Simulation summary

formula  space group  functional  bulk modulus [GPa]
Suzuki-type Na6MnCl8  -  r²SCAN  24
HfCoGe  P-62m  r²SCAN  164